First-principles data

CCSD(T)//ωB97X-D3(BJ) gives gaseous SF (name: sulfur monofluoride) an adiabatic IE of 10.12 eV and an EA_adiab of 2.23 eV.
ωB97M-V//ωB97X-D3(BJ) predicts that gaseous InCl2(NHtBu) (name: (tert-butylamido)dichloroindium) (remark: not checked against measurements; the ion is at best metastable) has an adiabatic IE of 8.33 eV.
B2GP-PLYP-D3(BJ)//ωB97X-D3(BJ) predicts that gaseous BCl2(NHMe) (name: dichloro(methylamino)borane) (remark: not checked against measurements) has an adiabatic IE of 9.70 eV.
PBE0-D3(BJ)//ωB97X-D3(BJ) predicts that gaseous ZrBr (name: zirconium monobromide) (remark: not checked against measurements; a ground state's spin is unsure) has an adiabatic IE of 6.57 eV, an E(neutral) − E(anion) with both at the neutral equilibrium geometry of 0.95 eV and an EA_adiab of 0.99 eV.